r2SCAN + spin-orbit coupling predicts that Mn2RuAs (F-43m) has a magnetic anisotropy constant of 4.03 MJ/m³ and a magnetic anisotropy energy of 0.70 meV per magnetic atom.
r2SCAN predicts that CaGaZn (Pnma) has an energy of formation of -0.48 eV/atom.
r2SCAN gives PdRhRuTa (Pmmm) a bulk modulus of 273 GPa.
r2SCAN gives CsO8P2Re (P-3) a volume of 15.8 Å³/atom.